DFT results

The neutral iron vacancy (next to 4 Fe and 8 Pd) in Fe₃Pd₅ in Cmmm, orthorhombic (supercell size: 32 atoms, chemical potential limit: Pd-rich) was studied in SevenNet-0 (machine-learned potential), where its formation energy E_f equals 0.6 eV.

The neutral phosphorus vacancy (site 1 of 2) in Ga₄NP₂As in Pm, monoclinic (32-site supercell, all Δμ = 0 relative to the elemental phases) was studied in SCAN+rVV10 (remark: doubtful: it includes the strain energy of another functional's geometry), where its formation energy E_f equals 2.9 eV.

Within r2SCAN+D3(BJ)-ATM, the neutral selenium vacancy (site 2 of 2) in La₆PtSe₃S₂ in P-1, triclinic (36-site supercell, all Δμ = 0 relative to the elemental phases) (remark: doubtful: it includes the strain energy of another functional's geometry) is found to have a formation energy E_f of 5.3 eV.

Neutral antisite iridium on the cobalt sublattice (next to 12 Co) in IrCo₇ in Fm-3m, cubic (supercell size: 32 atoms, chemical potential limit: Ir-rich) was studied in MACE-MPA-0 (machine-learned potential), where its formation energy E_f equals 0.2 eV.

The neutral titanium vacancy (next to 2 Al and 10 Ti) in Ti₇Al in Fm-3m, cubic (supercell size: 32 atoms, chemical potential limit: Ti-rich) was studied in optB88-vdW (remark: doubtful: it includes the strain energy of another functional's geometry), where its formation energy E_f equals 1.9 eV.

Within HSE06+D3(BJ), a neutral Ga interstitial in In7GaSe6S2 in P1 (32-atom cell, from the pure elements) (remark: doubtful: it includes the strain energy of another functional's geometry) is found to have a formation energy E_f of 1.7 eV.

A neutral Co-on-Fe antisite in Ti2FeCoSb2 in P-4m2 (24-atom cell, from the pure elements) was studied in r2SCAN+rVV10, where its formation energy E_f equals -1.0 eV.

The neutral rhodium vacancy in Mg₅RhAg in P4/mmm, tetragonal (28-site supercell, all Δμ = 0 relative to the elemental phases) was studied in r2SCAN, where its formation energy E_f equals 2.1 eV.

Neutral oxygen at an interstitial site in Ti₂WCu in P4/mmm, tetragonal (32-site supercell, all Δμ = 0 relative to the elemental phases) was studied in mBEEF (remark: doubtful: it includes the strain energy of another functional's geometry), where its formation energy E_f equals -3.7 eV.

Within r2SCAN+rVV10, a neutral nickel interstitial in TlNiGaF₆ in P312, trigonal (27-site supercell, all Δμ = 0 relative to the elemental phases) is found to have a formation energy E_f of 3.2 eV.

A neutral Cl vacancy (site 1 of 3) in Cs2AgCl3 in Pnma (48-atom cell, from the pure elements) was studied in r2SCAN, where its formation energy E_f equals 3.9 eV.

Within BEEF-vdW, the neutral niobium vacancy in NbRu₂Fe in P4/mmm, tetragonal (32-site supercell, all Δμ = 0 relative to the elemental phases) (remark: doubtful: it includes the strain energy of another functional's geometry) is found to have a formation energy E_f of 2.7 eV.

Within HSE06, the neutral arsenic vacancy (site 1 of 6) in InGa₇P₂As₆ in P1, triclinic (32-site supercell, all Δμ = 0 relative to the elemental phases) (remark: doubtful: it includes the strain energy of another functional's geometry) is found to have a formation energy E_f of 2.9 eV.

A neutral N interstitial in CaGa2SiN4 in I-42m (32-atom cell, from the pure elements) was studied in r2SCAN+rVV10, where its formation energy E_f equals 3.6 eV.

Within r2SCAN, the neutral antimony vacancy (site 4 of 4) in Ga₃AlSb₄ in Pm, monoclinic (32-site supercell, all Δμ = 0 relative to the elemental phases) is found to have a formation energy E_f of 3.6 eV.

A neutral gold interstitial in SrAuF₄ in I4/mcm, tetragonal (24-site supercell, all Δμ = 0 relative to the elemental phases) was studied in SevenNet-0 (machine-learned potential), where its formation energy E_f equals 1.9 eV.

Within MACE-MPA-0+D3(BJ) (machine-learned potential), a neutral Cd vacancy (site 1 of 2) in Cd2Zn3S5 in Cm (30-atom cell, from the pure elements) is found to have a formation energy E_f of 3.0 eV.

Within PBEsol, neutral hydrogen at an interstitial site in La₆RhSn₂ in P31m, trigonal (27-site supercell, all Δμ = 0 relative to the elemental phases) is found to have a formation energy E_f of -0.8 eV.

Neutral antisite lithium on the arsenic sublattice in Li₂BaAs₂ in I4/mmm, tetragonal (45-site supercell, all Δμ = 0 relative to the elemental phases) was studied in SCAN+rVV10 (remark: doubtful: it includes the strain energy of another functional's geometry), where its formation energy E_f equals 2.1 eV.

Within HSE06, a neutral Cd-on-Te antisite (site 1 of 2) in Cd6SSe2Te3 in P-4m2 (24-atom cell, from the pure elements) (remark: doubtful: it includes the strain energy of another functional's geometry) is found to have a formation energy E_f of 3.6 eV.

Within TPSS, the neutral tantalum vacancy (site 1 of 2) in TaSi₂C₃ in Cm, monoclinic (36-site supercell, all Δμ = 0 relative to the elemental phases) (remark: doubtful: it includes the strain energy of another functional's geometry) is found to have a formation energy E_f of 1.9 eV.

Within HSE06, neutral antisite gold on the gallium sublattice (5-fold site) in Sr₂ScAu₄Ga₃ in P-4m2, tetragonal (30-site supercell, all Δμ = 0 relative to the elemental phases) (remark: doubtful: it includes the strain energy of another functional's geometry) is found to have a formation energy E_f of 0.4 eV.

The neutral indium vacancy (site 1 of 2) in Mg₇In₄Sn in P-3m1, trigonal (48-site supercell, all Δμ = 0 relative to the elemental phases) was studied in PBEsol (remark: doubtful), where its formation energy E_f equals 1.1 eV.

The neutral gallium vacancy in Nb₂Co₂GaBi in I-42d, tetragonal (24-site supercell, all Δμ = 0 relative to the elemental phases) was studied in GAM (remark: doubtful: it includes the strain energy of another functional's geometry), where its formation energy E_f equals 5.0 eV.

A neutral Pd-on-Au antisite in Mg2PdAu4Zn in P4/mmm (32-atom cell, from the pure elements) was studied in HSE06 (remark: doubtful: it includes the strain energy of another functional's geometry), where its formation energy E_f equals -0.6 eV.

A neutral O vacancy (site 2 of 3) in SrPO3F in P21/c (24-atom cell, from the pure elements) was studied in PBEsol, where its formation energy E_f equals 4.4 eV.

Within r2SCAN, the neutral tin vacancy in La₉ScSn₂ in P4/mmm, tetragonal (24-site supercell, all Δμ = 0 relative to the elemental phases) is found to have a formation energy E_f of 3.8 eV.

Neutral hydrogen at an interstitial site in SnSSe in R3m, rhombohedral (24-site supercell, all Δμ = 0 relative to the elemental phases) was studied in SOGGA (remark: doubtful: it includes the strain energy of another functional's geometry), where its formation energy E_f equals 0.2 eV.

A neutral Ba interstitial in Ba2Al in I4/mmm (27-atom cell, Al-rich) was studied in PET-OMat-S (machine-learned potential), where its formation energy E_f equals 2.6 eV.

Within LAK, the neutral aluminum vacancy (site 3 of 3) in AgAl₆ in I4/mmm, tetragonal (supercell size: 35 atoms, chemical potential limit: Ag-rich) (remark: doubtful: it includes the strain energy of another functional's geometry) is found to have a formation energy E_f of 0.6 eV.

A neutral Pd-on-Mg antisite (next to 4 Hf, 2 Mg and 8 Pd) in Mg3HfPd4 in I4/mmm (32-atom cell, from the pure elements) was studied in PBEsol, where its formation energy E_f equals 0.6 eV.

Neutral hydrogen at an interstitial site in LiBa₄Ta₃O₁₂ in Im-3m, cubic (40-site supercell, all Δμ = 0 relative to the elemental phases) was studied in AM05 (remark: doubtful: it includes the strain energy of another functional's geometry), where its formation energy E_f equals 1.0 eV.